Computed values

1. Mg₄Cd₂TeSe₅ [P1, no. 1]: SevenNet-0 (machine-learned potential) ΔHf -0.99 eV per atom
2. Zn₃InAlSeS₅ [R3, no. 146]: PBEsol ΔHf -0.79 eV per atom
3. LaAg₄ [I4/mmm, no. 139]: r2SCAN+SOC ΔHf -0.19 eV per atom
4. CdIn₄Sb₄Se [R3m, no. 160]: r2SCAN ΔHf -0.33 eV per atom
5. AuAlS₂ [Pccm, no. 49]: r2SCAN+rVV10+SOC ΔHf -0.83 eV per atom
6. SrAg₂Al₃ [P6/mmm, no. 191]: BEEF-vdW ΔHf -0.24 eV per atom
7. hafnium tritelluride [P2₁/m, no. 11]: r2SCAN+D3(BJ) ΔHf -0.73 eV per atom
8. NaInTe2 [R-3m]: PBEsol ΔHf -0.51 eV per atom